Q: What does r2SCAN+rVV10 give for the band of the bend of OH bonded to two Hf (the highest in wavenumber of 4 such; one mode per cell) at the reacting site after the step O-H* + RuCp2 → O-Ru(C5H5)* + CpH on hydroxylated m-HfO2(-111) with 2.3 terminal and 2.3 bridging OH groups per nm² (supercell cross-section 1.3 nm²) (remark: such values missed their lab check in r2SCAN+rVV10; the product may have lower forms)?
A: The harmonic wavenumber is 1046 cm-1 and the harmonic wavenumber with D in place of H is 760 cm-1.

Q: What does rev-vdW-DF2//r2SCAN+rVV10 give for the reaction Mg* + 2 F* + 2 N2H4(g) → Mg vacancy + MgF2(N2H4)2(g) at a top Mg atom (originally bonded to 5 F) on MgF2(110) surface (1.58 nm^2 surface supercell) (remark: not checked against measurements)?
A: The overall reaction energy per atom removed is 2.98 eV.

Q: What does PBE0-D3(BJ)//ωB97X-D3(BJ) give for the gas-phase reaction Ru(dmbd)(CO)2 + SiH3NHSiH3 → RuH(N(SiH3)2)(dmbd)(CO)2 (second reactant: a molecular model of an imide bridge; surface modeled: silicon nitride; dmbd: 2,3-dimethylbutadiene) (remark: not checked against measurements; the new group bends back onto the metal, which a surface may not allow; an atom bridges the metal and another atom in the product)?
A: The reaction enthalpy at 298 K is -13.1 kJ/mol.

Task: estimate the r2SCAN result for an O atom (neighbours Ga at 1.94 Å (which has 4 O), Ga at 1.97 Å (4 O), Zn at 2.05 Å (4 O), In at 2.28 Å (6 O); 3.81 Å from the defect) at an O vacancy with one H 3.6 Å away (charge -1; as H on metal; the missing O was bonded to 2 In and 2 Zn; the metals nearest to the vacant site are In at 1.8 Å, In at 2.1 Å, Zn at 2.3 Å, Zn at 2.4 Å and In at 3.5 Å) in In-Ga-Zn oxide (amorphous, 1:1:4 metal atomic ratio) (remark: such values missed their lab check; a learned potential made the glass; it may ionize in a larger cell; metals trap two of the electrons, and in HSE06 such forms are almost never as stable as charge +1).
Answer: quadrupole coupling C_Q of ¹⁷O -2.85 MHz and field-gradient asymmetry η 0.41

Q: What does r2SCAN on HSE06 geometries give for Au on Ga's site in wurtzite GaN (P63mc) (charge +1, spin 3/2, about C3v symmetry, nucleus: Au with 4 N at 2.12 Å, part of the defect and with the most spin)?
A: The net spin on the atom (in its Voronoi cell) is 0.793 electrons.

Task: estimate the binary-encounter-Bethe (BEB) theory on G0W0 levels//ωB97X-D3(BJ) result for gaseous Se(OH) (name: hydroxoselenium) (remark: not checked against measurements).
Answer: electron energy at the peak of the ionization cross section 69 eV

Task: estimate the harmonic transition-state theory on RPBE//rev-vdW-DF2 result for *CH3CH(CH3)OH → *CH3CH(CH3)O + *H on Ir(111) predosed with chlorine to 7.8 atoms nm⁻² (cell cross-section 1.03 nm^2) (remark: the layer rearranges into a higher form than its reference, and a lower one may exist; the barrier may be too high, as the path starts above the reactants' lowest state; the search may have missed a lower arrangement of the layer; may be too fast, as any rise to the separated fragments isn't counted; the reactant is unbound in this method, so this means little).
Answer: log10 of the forward rate constant in s⁻¹ (200 °C) -1.2, log10 of the forward rate constant in s⁻¹ (300 °C) 1.3 and log10 of the forward rate constant in s⁻¹ (400 °C) 3.0

Task: estimate the ωB97M-V/SMD//B3LYP-D4 result for H3PO4-mediated Sn–O bond scission in the SnO2 model cluster Sn(OH)3-OSn(OH)3 in water (microsolvated by 4 extra waters, 1 mol/L etchant, metal binds the entering ligand first) (remark: this method missed its lab check; includes the metal's uptake of water; the metal may hold too few waters; forms with a further bridge, which can be much lower, were left out).
Answer: electronic energy of the reactant complex relative to the separated reactants -204.2 kJ/mol, electronic energy of the first transition state relative to the separated reactants (Sn-O forms) -169.4 kJ/mol, electronic energy of the intermediate relative to the separated reactants (with the bond whole and a new group other than water on the metal) -220.1 kJ/mol and electronic energy of the product complex relative to the separated reactants -188.9 kJ/mol